First-principles data

lead monoxide, sheet by PBE -> electron affinity 2.02 eV
titanium tin sulfide (TiSnS4), sheet, with the lattice vectors of ZrSnS4 by PW91 -> electron affinity 6.41 eV